Task: estimate the r2SCAN+rVV10 result for the band of the torsion of OH bonded to Hf (mixed with the bend of OH bonded to two Hf; one mode per cell) at the reacting site after the step (O)2HfCl2* + H2O → (O)2HfCl(OH)* + HCl (earlier: HfCl4 binds at O-H and loses Cl as HCl, then the grafted group loses Cl as HCl to another O-H) on hydroxyl-terminated monoclinic HfO2(-111) with 2.3 terminal and 2.3 bridged OH per nm² (cell area 1.3 nm²) (remark: such values missed their lab check in r2SCAN+rVV10; the product may have lower forms).
Answer: harmonic vibrational frequency 520 cm^-1 and harmonic vibrational frequency upon H-to-D isotopic substitution 398 cm^-1

Task: estimate the r2SCAN on HSE06 geometries result for an oxygen vacancy (V_O) in rutile (TiO2) (charge +1, spin 1/2, about Cs symmetry, nucleus: Ti with 6 O at 1.87 to 2.02 Å, 2.82 Å from the atom with the most spin) (remark: not checked against measurements; the defect's images may have set the spin's place; its structure isn't quite that of the measured centre).
Answer: C_Q(⁴⁷Ti) 26.3 MHz

Q: What does scalar-relativistic PBE0 give for an isolated pair of neutral Sc and Lu atoms (lowest electronic state found, relative to the separate atoms) (remark: not checked against measurements)?
A: The two-body interaction energy at 0.7 Å separation is 599.7 eV, the two-body interaction energy at 0.8 Å separation is 354.7 eV, the two-body interaction energy at 0.9 Å separation is 214.8 eV, the two-body interaction energy at 1 Å separation is 133.6 eV, the two-body interaction energy at 1.1 Å separation is 85.32 eV and the two-body interaction energy at 1.2 Å separation is 55.29 eV.

Q: What does r2SCAN-D4//ωB97X-D3(BJ) give for gaseous CoCp(OH2) (name: aqua(cyclopentadienyl)cobalt) (remark: not checked against measurements)?
A: The IE_v is 6.06 eV, the adiabatic ionization energy is 5.93 eV, the vertical electron affinity (VEA) is 0.30 eV, the adiabatic electron affinity EA_ad (anion undergoes rearrangement) is 1.73 eV and the vertical detachment energy of the rearranged anion is 1.38 eV.

Q: What does detailed balance with unit sticking on r2SCAN+rVV10//rev-vdW-DF2 give for Al(CH3)2F on Mo(111) (remark: the same calculation in rev-vdW-DF2 missed its lab check on binding energies)?
A: The log10(k_des/s⁻¹) at 200 °C is -19.0, the log10(k_des/s⁻¹) at 300 °C is -12.4 and the log10(k_des/s⁻¹) at 400 °C is -7.9.

Task: estimate the scalar-relativistic PBE0 result for an isolated pair of neutral Se and Hg atoms (lowest electronic state found, classical scattering by the repulsive part of the potential, by centre-of-mass energy) (remark: not checked against measurements).
Answer: momentum transfer cross-section σ_mt at a collision energy of 100 eV 4.94 Å², momentum transfer cross-section σ_mt at a collision energy of 300 eV 3.24 Å², momentum transfer cross-section σ_mt at a collision energy of 1000 eV 1.86 Å² and momentum transfer cross-section σ_mt at a collision energy of 3000 eV 1.02 Å²

Task: estimate the detailed balance with unit sticking on optB88-vdW//rev-vdW-DF2 result for CH2CCHCCH(ads) on CoAl(110) with Al/Co termination (remark: the same calculation in rev-vdW-DF2 missed its lab check on binding energies).
Answer: log10(k_des/s⁻¹) at 200 °C -24.1, log10(k_des/s⁻¹) at 300 °C -16.4 and log10(k_des/s⁻¹) at 400 °C -11.1

Task: estimate the r2SCAN+rVV10 result for one Xe atom in hydrogenated amorphous silicon carbonitride (SiCN:H) with 39% H (modelled as Si36N22C28H54) (at one cell's bottleneck, centred 1.57 Å from the nearest atom of the undisturbed glass, closest contact Xe to H 2.81 Å) (remark: not checked against measurements; the glass is a bond-switching model).
Answer: activation energy for permeation, from the gas phase to the top of the easiest path through the glass 0.50 eV, energy barrier for diffusion along the easiest path through the glass (highest point minus lowest-energy site) 0.85 eV and zero-point energy correction to the permeation barrier 0.01 eV

Q: What does r2SCAN+rVV10//rev-vdW-DF2 give for SiHI_ads → SiI_ads + H_ads on silicon-terminated tetragonal MoSi2(112) (remark: not checked against measurements; the surface itself rearranges)?
A: The ΔE_rxn (species adsorbed separately) is -0.20 eV.

Q: What does PBEsol ΔSCF on r2SCAN+rVV10 geometries give for an O atom (bonded to H and C, and to In of the surface) of intact adsorbed MeOH on bare InP(110) (coverage 0.68 per nm²) (remark: its lab check passed, but had no case like this)?
A: The BE(O 1s) relative to E_vac of the surface prior to adsorption (single-line experimental calibration) is 538.24 eV.

Q: What does r²SCAN give for nitrogen incorporated in place of oxygen in an amorphous In-Ga-O network (In-to-Ga ratio of 1 to 5) (O site, d(Ga–O) = 1.87, 1.94 Å and d(In–O) = 2.16 Å in the defect-free cell) (remark: a learned potential made the glass; not checked against measurements, and a related check on crystals missed; one site in one model; includes a lasting rearrangement of the glass)?
A: The transition level (-1/+1) above E_v is 0.78 eV.

Task: estimate the HSE06 on r2SCAN geometries result for an O atom (of a hydroxyl; neighbours Zn at 2.04 Å (which has 4 O), In at 2.29 Å (6 O), In at 2.45 Å (6 O); H at 0.986 Å; 0.99 Å from the defect) at interstitial H (charge -1; as a hydroxyl; nearest metals Zn at 2.4 Å, Ga at 2.7 Å, In at 2.8 Å, In at 2.9 Å and Zn at 3.3 Å) in a-InGaZnO4 (remark: such values missed their lab check; a learned potential made the glass; metals trap two of the electrons, and in HSE06 such forms are almost never as stable as charge +1; includes a lasting rearrangement of the glass; the sign means little, as η is near 1).
Answer: C_Q(¹⁷O) 4.62 MHz and electric-field-gradient (EFG) asymmetry η 0.92

Q: What does optB88-vdW//rev-vdW-DF2 give for the elementary step H2* → 2H* on the Ir(111) surface (remark: not checked against measurements)?
A: The ΔE_rxn (species adsorbed separately) is -0.88 eV.

Task: estimate the r2SCAN+rVV10 result for the etch step SF4(g) → F (on 1 Al) + SF3 (near the surface, with no covalent bond to it), where the SF3 is held as a cation (SF4 breaking its S-F bond) on bare α-Al2O3(0001) (1.37 nm² cell) (remark: charges from the smooth valence density).
Answer: transition-state Bader charge q of the reacting oxygen atom -1.50 e, transition-state Bader charge q of the reacting aluminum atom 2.49 e, transition-state Bader charge q of the reacting sulfur atom 2.51 e and transition-state Bader charge q of the reacting fluorine atom -0.79 e

Task: estimate the binary-encounter-Bethe (BEB) theory on Hartree-Fock orbitals with an ωB97M-V threshold result for gaseous SnMe3(NHtBu) (name: (tert-butylamido)trimethyltin) (remark: not checked against measurements).
Answer: 50 eV total electron ionisation (EI) cross-section 24.3 Å², 70 eV total electron ionisation (EI) cross-section 25.7 Å², 100 eV total electron ionisation (EI) cross-section 24.8 Å², 200 eV total electron ionisation (EI) cross-section 19.5 Å², 500 eV total electron ionisation (EI) cross-section 11.3 Å² and 1000 eV total electron ionisation (EI) cross-section 6.80 Å²

Q: What does rev-vdW-DF2 give for the surface reaction CCCC(ads) → 2 C2(ads) on Ru/Si-terminated RuSi(110) (CsCl structure)?
A: The TS bond distance of the cleaving C–C bond is 1.94 Å, the absolute value of the transition-state imaginary frequency, frozen slab is 483 cm^-1, the total net Bader charge of the adsorbed species in the TS geometry is -3.28 e and the ΔZPE‡ (forward) is -0.07 eV.